Relaxed structures from a DFT study of a free-standing (001) film of 6 cation layers cut from polar orthorhombic (Pca21) Hf0.5Zr0.5O2; polar axis c, Hf and Zr in alternate planes, 1×2 cell, with 2 × (OH⁻ added on the positive face and H⁺ added on the negative face), doped with 1 Zn for Hf and 1 O vacancy per 53 Å² cell

They can include metastable forms, forms that only their symmetry keeps from distorting, and reference structures, such as a clean host or a free molecule. Many lattices were held, and may come from another functional. Learned potentials proposed many of the starting structures, and made any amorphous part.

A film (4 H, 11 Hf, 49 O, 1 Zn and 12 Zr atoms), relaxed in r2SCAN+rVV10:
77
Lattice="5.0381 0 0 -0.0032 10.4978 0 0 0 31.1" pbc="T T F"
H 3.564 0.843 6.98
H 1.393 2.607 7.472
O 3.465 0.942 7.929
O 3.179 4.029 7.953
O 0.656 6.371 8.068
O 0.855 3.02 8.15
Hf 1.744 4.943 8.954
Zn 2.327 10.375 9.135
Zr 4.071 2.761 9.163
Zr 4.72 7.561 9.265
O 1.171 8.907 9.38
O 2.975 6.493 9.906
O 0.11 4.37 10.033
O 2.89 1.307 10.344
O 3.603 9.169 10.365
O 2.783 3.9 10.578
O 0.272 1.593 10.7
O 0.358 6.863 10.995
Zr 2.083 8.048 11.33
Hf 4.251 0.187 11.693
Zr 1.751 2.51 11.695
Hf 4.185 5.204 11.698
O 0.897 9.555 12.085
O 0.633 4.032 12.433
O 2.666 6.492 12.651
O 2.848 1.207 12.891
O 3.196 9.086 12.987
O 3.1 3.834 13.135
O 0.24 1.138 13.43
O 5.009 6.132 13.562
Hf 1.616 4.985 14.043
Hf 1.686 10.22 13.993
Zr 3.854 7.563 14.342
Zr 3.912 2.378 14.461
O 0.45 8.785 14.713
O 0.429 3.617 14.946
O 2.333 1.229 15.417
O 2.305 6.487 15.363
O 2.788 9.202 15.617
O 2.792 3.941 15.741
O 4.675 1.593 16.276
O 4.628 6.874 16.264
Zr 1.253 8.055 16.611
Zr 1.261 2.824 16.713
Hf 3.428 0.169 17.037
Hf 3.459 5.428 17.072
O 0.075 9.546 17.355
O 0.048 4.253 17.497
O 1.91 1.286 18.05
O 1.917 6.538 18.009
O 2.407 9.105 18.228
O 2.374 3.864 18.392
O 4.208 0.878 18.945
O 4.246 6.128 18.937
Hf 0.852 10.236 19.238
Hf 0.858 5 19.331
Zr 3.09 7.639 19.643
Zr 3.009 2.318 19.741
O 4.785 8.711 19.965
O 4.644 3.578 20.116
O 1.633 6.461 20.648
O 1.453 1.203 20.667
O 2.036 9.211 20.787
O 1.932 3.927 21.089
O 3.761 1.681 21.638
O 3.982 6.877 21.613
Zr 0.291 2.811 21.968
Zr 0.532 8.201 21.988
Hf 2.839 5.427 22.18
Hf 2.598 0.013 22.268
O 4.332 9.647 22.478
O 4.301 4.248 22.877
O 1.443 1.587 23.342
O 1.586 6.471 23.382
O 1.701 9.135 23.361
H 1.919 7.181 23.958
H 1.021 1.204 24.12
